* gaseous WCp, name: (cyclopentadienyl)tungsten: binary-encounter-Bethe (BEB) theory on Hartree-Fock orbitals with an ωB97M-V threshold (remark: not checked against measurements; Hartree-Fock's electronic state may differ from DFT's; a ground state's spin is unsure; a structure keeps a stray imaginary mode) total electron-impact ionization cross section Q_ion(8 eV) 1.12 Å², total electron-impact ionization cross section Q_ion(10 eV) 2.38 Å², total electron-impact ionization cross section Q_ion(12 eV) 4.04 Å², total electron-impact ionization cross section Q_ion(15 eV) 6.17 Å², total electron-impact ionization cross section Q_ion(20 eV) 9.61 Å², total electron-impact ionization cross section Q_ion(30 eV) 14.2 Å²
* gaseous VH, name: vanadium monohydride: binary-encounter-Bethe (BEB) theory on Hartree-Fock orbitals with an ωB97M-V threshold (remark: not checked against measurements; Hartree-Fock's electronic state may differ from DFT's) total electron-impact ionization cross section Q_ion(8 eV) 0.265 Å², total electron-impact ionization cross section Q_ion(10 eV) 0.766 Å², total electron-impact ionization cross section Q_ion(12 eV) 1.44 Å², total electron-impact ionization cross section Q_ion(15 eV) 2.42 Å², total electron-impact ionization cross section Q_ion(20 eV) 3.58 Å², total electron-impact ionization cross section Q_ion(30 eV) 4.67 Å²
* gaseous Bi(vinyl), name: vinylbismuth: binary-encounter-Bethe (BEB) theory on Hartree-Fock orbitals with an ωB97M-V threshold (remark: not checked against measurements) total electron-impact ionization cross section Q_ion(8 eV) 0.125 Å², total electron-impact ionization cross section Q_ion(10 eV) 0.888 Å², total electron-impact ionization cross section Q_ion(12 eV) 2.01 Å², total electron-impact ionization cross section Q_ion(15 eV) 3.60 Å², total electron-impact ionization cross section Q_ion(20 eV) 5.78 Å², total electron-impact ionization cross section Q_ion(30 eV) 8.49 Å²
* gaseous Mo(NMe2)3, name: tris(dimethylamido)molybdenum: binary-encounter-Bethe (BEB) theory on Hartree-Fock orbitals with an ωB97M-V threshold (remark: not checked against measurements; Hartree-Fock's electronic state may differ from DFT's) total electron-impact ionization cross section Q_ion(8 eV) 0.0973 Å², total electron-impact ionization cross section Q_ion(10 eV) 0.660 Å², total electron-impact ionization cross section Q_ion(12 eV) 1.84 Å², total electron-impact ionization cross section Q_ion(15 eV) 4.26 Å², total electron-impact ionization cross section Q_ion(20 eV) 10.1 Å², total electron-impact ionization cross section Q_ion(30 eV) 19.0 Å²
* gaseous Fe(allyl)2, name: bis(allyl)iron: binary-encounter-Bethe (BEB) theory on Hartree-Fock orbitals with an ωB97M-V threshold (remark: not checked against measurements; Hartree-Fock's electronic state may differ from DFT's) total electron-impact ionization cross section Q_ion(8 eV) 0.152 Å², total electron-impact ionization cross section Q_ion(10 eV) 0.731 Å², total electron-impact ionization cross section Q_ion(12 eV) 1.53 Å², total electron-impact ionization cross section Q_ion(15 eV) 3.11 Å², total electron-impact ionization cross section Q_ion(20 eV) 6.53 Å², total electron-impact ionization cross section Q_ion(30 eV) 11.8 Å²
* gaseous PdCp(allyl), name: (allyl)(cyclopentadienyl)palladium: binary-encounter-Bethe (BEB) theory on Hartree-Fock orbitals with an ωB97M-V threshold (remark: not checked against measurements; Hartree-Fock's electronic state may differ from DFT's) total electron-impact ionization cross section Q_ion(8 eV) 0.211 Å², total electron-impact ionization cross section Q_ion(10 eV) 1.22 Å², total electron-impact ionization cross section Q_ion(12 eV) 2.26 Å², total electron-impact ionization cross section Q_ion(15 eV) 4.50 Å², total electron-impact ionization cross section Q_ion(20 eV) 9.17 Å², total electron-impact ionization cross section Q_ion(30 eV) 16.3 Å²
* gaseous SiMe2(NHSiMe3), name: dimethyl(trimethylsilylamido)silicon: binary-encounter-Bethe (BEB) theory on Hartree-Fock orbitals with an ωB97M-V threshold (remark: not checked against measurements) total electron-impact ionization cross section Q_ion(8 eV) 0.351 Å², total electron-impact ionization cross section Q_ion(10 eV) 0.777 Å², total electron-impact ionization cross section Q_ion(12 eV) 1.32 Å², total electron-impact ionization cross section Q_ion(15 eV) 3.14 Å², total electron-impact ionization cross section Q_ion(20 eV) 8.53 Å², total electron-impact ionization cross section Q_ion(30 eV) 16.1 Å²
* gaseous BMe(OMe), name: methoxo(methyl)boron: binary-encounter-Bethe (BEB) theory on Hartree-Fock orbitals with an ωB97M-V threshold (remark: not checked against measurements) total electron-impact ionization cross section Q_ion(8 eV) 0.112 Å², total electron-impact ionization cross section Q_ion(10 eV) 0.413 Å², total electron-impact ionization cross section Q_ion(12 eV) 0.670 Å², total electron-impact ionization cross section Q_ion(15 eV) 1.20 Å², total electron-impact ionization cross section Q_ion(20 eV) 3.01 Å², total electron-impact ionization cross section Q_ion(30 eV) 5.91 Å²
* gaseous Ni(NH3), name: amminenickel: binary-encounter-Bethe (BEB) theory on Hartree-Fock orbitals with an ωB97M-V threshold (remark: not checked against measurements; its ionization threshold is unsure; Hartree-Fock's electronic state may differ from DFT's; a ground state's spin is unsure; spin-contaminated) total electron-impact ionization cross section Q_ion(8 eV) 1.22 Å², total electron-impact ionization cross section Q_ion(10 eV) 2.00 Å², total electron-impact ionization cross section Q_ion(12 eV) 2.65 Å², total electron-impact ionization cross section Q_ion(15 eV) 3.49 Å², total electron-impact ionization cross section Q_ion(20 eV) 4.59 Å², total electron-impact ionization cross section Q_ion(30 eV) 6.10 Å²
* gaseous CoCp(C2H4), name: (cyclopentadienyl)(ethylene)cobalt: binary-encounter-Bethe (BEB) theory on Hartree-Fock orbitals with an ωB97M-V threshold (remark: not checked against measurements; Hartree-Fock's electronic state may differ from DFT's) total electron-impact ionization cross section Q_ion(8 eV) 0.0699 Å², total electron-impact ionization cross section Q_ion(10 eV) 0.742 Å², total electron-impact ionization cross section Q_ion(12 eV) 1.80 Å², total electron-impact ionization cross section Q_ion(15 eV) 3.47 Å², total electron-impact ionization cross section Q_ion(20 eV) 7.07 Å², total electron-impact ionization cross section Q_ion(30 eV) 12.6 Å²
* gaseous Ta(OMe), name: methoxotantalum: binary-encounter-Bethe (BEB) theory on Hartree-Fock orbitals with an ωB97M-V threshold (remark: not checked against measurements; Hartree-Fock's electronic state may differ from DFT's) total electron-impact ionization cross section Q_ion(8 eV) 0.416 Å², total electron-impact ionization cross section Q_ion(10 eV) 1.53 Å², total electron-impact ionization cross section Q_ion(12 eV) 2.59 Å², total electron-impact ionization cross section Q_ion(15 eV) 3.99 Å², total electron-impact ionization cross section Q_ion(20 eV) 5.93 Å², total electron-impact ionization cross section Q_ion(30 eV) 8.40 Å²
* gaseous CoCp(CNMe), name: (cyclopentadienyl)(methyl isocyanide)cobalt: binary-encounter-Bethe (BEB) theory on Hartree-Fock orbitals with an ωB97M-V threshold (remark: not checked against measurements; Hartree-Fock's electronic state may differ from DFT's) total electron-impact ionization cross section Q_ion(8 eV) 0.282 Å², total electron-impact ionization cross section Q_ion(10 eV) 1.03 Å², total electron-impact ionization cross section Q_ion(12 eV) 2.01 Å², total electron-impact ionization cross section Q_ion(15 eV) 3.73 Å², total electron-impact ionization cross section Q_ion(20 eV) 7.40 Å², total electron-impact ionization cross section Q_ion(30 eV) 13.2 Å²
* gaseous CrI, name: chromium monoiodide: binary-encounter-Bethe (BEB) theory on Hartree-Fock orbitals with an ωB97M-V threshold (remark: not checked against measurements; its ionization threshold is unsure; Hartree-Fock's electronic state may differ from DFT's) total electron-impact ionization cross section Q_ion(8 eV) 0.00379 Å², total electron-impact ionization cross section Q_ion(10 eV) 0.528 Å², total electron-impact ionization cross section Q_ion(12 eV) 1.88 Å², total electron-impact ionization cross section Q_ion(15 eV) 3.81 Å², total electron-impact ionization cross section Q_ion(20 eV) 6.13 Å², total electron-impact ionization cross section Q_ion(30 eV) 8.50 Å²
* gaseous GaMe(AsH3), name: (arsine)(methyl)gallium: binary-encounter-Bethe (BEB) theory on Hartree-Fock orbitals with an ωB97M-V threshold (remark: not checked against measurements) total electron-impact ionization cross section Q_ion(8 eV) 0.168 Å², total electron-impact ionization cross section Q_ion(10 eV) 0.831 Å², total electron-impact ionization cross section Q_ion(12 eV) 1.64 Å², total electron-impact ionization cross section Q_ion(15 eV) 3.10 Å², total electron-impact ionization cross section Q_ion(20 eV) 6.05 Å², total electron-impact ionization cross section Q_ion(30 eV) 9.51 Å²
* gaseous Ru(CO)4(PMe3), name: tetracarbonyl(trimethylphosphine)ruthenium: binary-encounter-Bethe (BEB) theory on Hartree-Fock orbitals with an ωB97M-V threshold (remark: not checked against measurements; Hartree-Fock's electronic state may differ from DFT's) total electron-impact ionization cross section Q_ion(8 eV) 0.150 Å², total electron-impact ionization cross section Q_ion(10 eV) 0.914 Å², total electron-impact ionization cross section Q_ion(12 eV) 1.77 Å², total electron-impact ionization cross section Q_ion(15 eV) 3.49 Å², total electron-impact ionization cross section Q_ion(20 eV) 7.96 Å², total electron-impact ionization cross section Q_ion(30 eV) 16.5 Å²
* gaseous SrO, name: strontium monoxide: binary-encounter-Bethe (BEB) theory on Hartree-Fock orbitals with an ωB97M-V threshold (remark: not checked against measurements) total electron-impact ionization cross section Q_ion(8 eV) 1.13 Å², total electron-impact ionization cross section Q_ion(10 eV) 2.63 Å², total electron-impact ionization cross section Q_ion(12 eV) 3.88 Å², total electron-impact ionization cross section Q_ion(15 eV) 5.32 Å², total electron-impact ionization cross section Q_ion(20 eV) 6.88 Å², total electron-impact ionization cross section Q_ion(30 eV) 8.42 Å²
* gaseous SiPhCl2, name: dichloro(phenyl)silicon: binary-encounter-Bethe (BEB) theory on Hartree-Fock orbitals with an ωB97M-V threshold (remark: not checked against measurements) total electron-impact ionization cross section Q_ion(8 eV) 0.0228 Å², total electron-impact ionization cross section Q_ion(10 eV) 0.315 Å², total electron-impact ionization cross section Q_ion(12 eV) 1.10 Å², total electron-impact ionization cross section Q_ion(15 eV) 3.08 Å², total electron-impact ionization cross section Q_ion(20 eV) 7.64 Å², total electron-impact ionization cross section Q_ion(30 eV) 14.3 Å²
* gaseous tBu, name: tert-butyl radical: binary-encounter-Bethe (BEB) theory on Hartree-Fock orbitals with an ωB97M-V threshold (remark: not checked against measurements) total electron-impact ionization cross section Q_ion(8 eV) 0.145 Å², total electron-impact ionization cross section Q_ion(10 eV) 0.436 Å², total electron-impact ionization cross section Q_ion(12 eV) 0.681 Å², total electron-impact ionization cross section Q_ion(15 eV) 1.36 Å², total electron-impact ionization cross section Q_ion(20 eV) 3.73 Å², total electron-impact ionization cross section Q_ion(30 eV) 7.35 Å²
* gaseous AlMe(SMe), name: (methanethiolato)(methyl)aluminium: binary-encounter-Bethe (BEB) theory on Hartree-Fock orbitals with an ωB97M-V threshold (remark: not checked against measurements) total electron-impact ionization cross section Q_ion(8 eV) 0.196 Å², total electron-impact ionization cross section Q_ion(10 eV) 0.739 Å², total electron-impact ionization cross section Q_ion(12 eV) 1.70 Å², total electron-impact ionization cross section Q_ion(15 eV) 3.38 Å², total electron-impact ionization cross section Q_ion(20 eV) 6.55 Å², total electron-impact ionization cross section Q_ion(30 eV) 10.5 Å²
* gaseous Ge(OH), name: hydroxogermanium: binary-encounter-Bethe (BEB) theory on Hartree-Fock orbitals with an ωB97M-V threshold (remark: not checked against measurements) total electron-impact ionization cross section Q_ion(8 eV) 0.237 Å², total electron-impact ionization cross section Q_ion(10 eV) 0.718 Å², total electron-impact ionization cross section Q_ion(12 eV) 1.14 Å², total electron-impact ionization cross section Q_ion(15 eV) 1.86 Å², total electron-impact ionization cross section Q_ion(20 eV) 3.03 Å², total electron-impact ionization cross section Q_ion(30 eV) 4.52 Å²
* gaseous HfHF, name: fluorohydridohafnium: binary-encounter-Bethe (BEB) theory on Hartree-Fock orbitals with an ωB97M-V threshold (remark: not checked against measurements; Hartree-Fock's electronic state may differ from DFT's; spin-contaminated) total electron-impact ionization cross section Q_ion(8 eV) 0.191 Å², total electron-impact ionization cross section Q_ion(10 eV) 0.902 Å², total electron-impact ionization cross section Q_ion(12 eV) 1.52 Å², total electron-impact ionization cross section Q_ion(15 eV) 2.55 Å², total electron-impact ionization cross section Q_ion(20 eV) 3.87 Å², total electron-impact ionization cross section Q_ion(30 eV) 5.46 Å²
* gaseous W(CO)(NO), name: carbonyl(nitrosyl)tungsten: binary-encounter-Bethe (BEB) theory on Hartree-Fock orbitals with an ωB97M-V threshold (remark: not checked against measurements; Hartree-Fock's electronic state may differ from DFT's) total electron-impact ionization cross section Q_ion(8 eV) 0.0694 Å², total electron-impact ionization cross section Q_ion(10 eV) 0.394 Å², total electron-impact ionization cross section Q_ion(12 eV) 1.17 Å², total electron-impact ionization cross section Q_ion(15 eV) 2.32 Å², total electron-impact ionization cross section Q_ion(20 eV) 4.29 Å², total electron-impact ionization cross section Q_ion(30 eV) 7.41 Å²
* gaseous Si(OH)(OEt)2, name: diethoxo(hydroxo)silicon: binary-encounter-Bethe (BEB) theory on Hartree-Fock orbitals with an ωB97M-V threshold (remark: not checked against measurements) total electron-impact ionization cross section Q_ion(8 eV) 0.0657 Å², total electron-impact ionization cross section Q_ion(10 eV) 0.332 Å², total electron-impact ionization cross section Q_ion(12 eV) 0.567 Å², total electron-impact ionization cross section Q_ion(15 eV) 1.59 Å², total electron-impact ionization cross section Q_ion(20 eV) 4.95 Å², total electron-impact ionization cross section Q_ion(30 eV) 10.7 Å²
* gaseous HfCp(OH), name: (cyclopentadienyl)(hydroxo)hafnium: binary-encounter-Bethe (BEB) theory on Hartree-Fock orbitals with an ωB97M-V threshold (remark: not checked against measurements; Hartree-Fock's electronic state may differ from DFT's; spin-contaminated) total electron-impact ionization cross section Q_ion(8 eV) 0.792 Å², total electron-impact ionization cross section Q_ion(10 eV) 1.94 Å², total electron-impact ionization cross section Q_ion(12 eV) 3.34 Å², total electron-impact ionization cross section Q_ion(15 eV) 5.23 Å², total electron-impact ionization cross section Q_ion(20 eV) 8.76 Å², total electron-impact ionization cross section Q_ion(30 eV) 13.6 Å²